First-principles data

Compound, Symmetry, Theory, ρ × λ (worst axis) [×10⁻¹⁶ Ω m²]
Al9Ni4La11, "Cmmm, No. 65", r²SCAN, 59.5
Al4Ir2CoLa, "R-3m, No. 166", r²SCAN, 132